Crystal	Space group	Method	Result
NbRuSi2	#119	DFT (PBE)	D(E) averaged from about 0.2 eV below to about 0.2 eV above EF 0.789 states/eV per atom; avg. Fermi velocity vF 3.809 10⁵ m/s
TiW2CN2	#187	r2SCAN meta-GGA	D(E) averaged from about 0.2 eV below to about 0.2 eV above EF 0.228 states/eV per atom